Computed values

Task: estimate the DFT (r2SCAN) result for Ca4LaAg3 in I4/mcm.
Answer: magnetic moment 0.0 μB/atom

Task: estimate the DFT-PBE result for F6 Rb2 Zr1 in P-3m1.
Answer: magnetic moment 0.0 μB/atom

Task: estimate the DFT (r2SCAN) result for Cs3 O4 V1 in I-43m.
Answer: magnetic moment 0.0 μB/atom

Task: estimate the DFT (r2SCAN) result for Ga1 H4 Na1 in P6₂22.
Answer: magnetic moment 0.0 μB/atom

Task: estimate the DFT (r2SCAN) result for O4 Re1 Tl1 in I4₁/amd.
Answer: magnetic moment 0.0 μB/atom

Task: estimate the DFT (r2SCAN) result for Ir1 Li1 Sn4 in I4/mcm.
Answer: magnetic moment 0.0 μB/atom

Q: What does DFT (r2SCAN) give for As7 Cs1 K2 in P2₁?
A: The magnetic moment is 0.0 μB/atom.

Task: estimate the DFT (r2SCAN) result for F6 Ni1 Rb2 V1 in Fm-3m.
Answer: magnetic moment 0.5 μB/atom

Task: estimate the DFT (r2SCAN) result for MoCoB in P-62m.
Answer: magnetic moment 0.0 μB/atom

Q: What does DFT (r2SCAN) give for nordenskiöldine (CaSn(BO₃)₂)?
A: The magnetic moment is 0.0 μB/atom.

Q: What does DFT (r2SCAN) give for Br3 Li4 S2 Sb1 in P2₁/m?
A: The magnetic moment is 0.0 μB/atom.

Q: What does DFT (r2SCAN) give for Ni8Fe3S12 in P-31m?
A: The magnetic moment is 0.3 μB/atom.

Task: estimate the DFT (r2SCAN) result for Ce1 Ni4 Si1 in Cmmm.
Answer: magnetic moment 0.0 μB/atom

Q: What does r²SCAN+rVV10 give for Cl3 Cs1 Mg1 in P6₃/mmc?
A: The magnetic moment is 0.0 μB/atom.

Task: estimate the DFT (r2SCAN) result for Hf3Os2Ge3 in Cmcm.
Answer: magnetic moment 0.0 μB/atom

Q: What does DFT (r2SCAN) give for Cu1 F6 Fe1 Li1 in C2?
A: The magnetic moment is 0.0 μB/atom.

Q: What does DFT (r2SCAN) give for Ba1 F1 Mn1 Sb1 in P4/nmm?
A: The magnetic moment is 0.0 μB/atom.

Task: estimate the r²SCAN+U result for F3 Fe2 O1 in C2/m.
Answer: magnetic moment 0.0 μB/atom

Task: estimate the DFT (r2SCAN) result for Li2 Pd1 in P6/mmm.
Answer: magnetic moment 0.0 μB/atom

Q: What does DFT-PBE give for Np1 Rh3 Sn2 in P6/mmm?
A: The magnetic moment is 0.7 μB/atom.

Task: estimate the r²SCAN+rVV10 result for Te6Br2Cl2 in P-1.
Answer: magnetic moment 0.0 μB/atom

Q: What does DFT-PBE give for Al3 Co5 Ti3 in P3m1?
A: The magnetic moment is 0.0 μB/atom.

Task: estimate the r²SCAN+rVV10 result for RbBi2F7 in Pmmn.
Answer: magnetic moment 0.0 μB/atom

Q: What does r²SCAN+rVV10 give for GeH4 in Imm2?
A: The magnetic moment is 0.0 μB/atom.

Task: estimate the r²SCAN+rVV10 result for Ca2 Cl6 Sr1 in Immm.
Answer: magnetic moment 0.0 μB/atom

Q: What does DFT-PBE give for P1 Rb3 in P6₃/mmc?
A: The magnetic moment is 0.0 μB/atom.

Q: What does DFT (r2SCAN) give for Al1 B1 Ca1 O4 in I-4?
A: The magnetic moment is 0.0 μB/atom.

Q: What does DFT (r2SCAN) give for Ir3 Os3 Si4 Th2 in P6/mmm?
A: The magnetic moment is 0.0 μB/atom.

Q: What does DFT-PBE give for Gd6 Mg2 Zn1 in P-62m?
A: The magnetic moment is 0.0 μB/atom.

Q: What does DFT (r2SCAN) give for Bi3 Ca1 in P6₃/mmc?
A: The magnetic moment is 0.0 μB/atom.

Q: What does r²SCAN+rVV10 give for F1 N1 Ti1 in Pmmn?
A: The magnetic moment is 0.0 μB/atom.

Task: estimate the r²SCAN+rVV10 result for F1 O2 Sb1 in I4/m.
Answer: magnetic moment 0.0 μB/atom